Calculated properties

| crystal | symmetry | system | method | remark | ⁶⁹Ga isotropic hyperfine coupling [MHz] | b(⁶⁹Ga) (axial hf term, A∥ = a + 2b) [MHz] |
|---|---|---|---|---|---|---|
| β-gallium(III) oxide | C2/m | Re_Ga, charge +2, spin 1, on the Ga site with 6 O at a mean 2.00 Å, about C1 symmetry, nucleus: Ga with 4 O at 1.81 to 1.92 Å, 3.41 Å from the atom with the most spin | PBEsol on HSE06 geometries | the isotropic part lacks core polarization | 43.2 | 2.48 |
| wurtzite gallium(III) nitride | P6_3mc | Mn_Ga–S_N complex, charge 0, spin 5/2, about Cs symmetry, nucleus: Ga with 4 N at 1.91 to 1.97 Å, 3.3 Å from the atom with the most spin | PBEsol on HSE06 geometries | the isotropic part lacks core polarization | 12.4 | 0.88 |
| zinc-blende gallium(III) phosphide | F-43m | Cr_Ga, charge -2, spin 5/2, about Td symmetry, nucleus: Ga with 4 P at 2.35 to 2.36 Å, 7.72 Å from the atom with the most spin, mean of 12 alike | PBEsol on HSE06 geometries | the isotropic part lacks core polarization | 4.21 | 0.15 |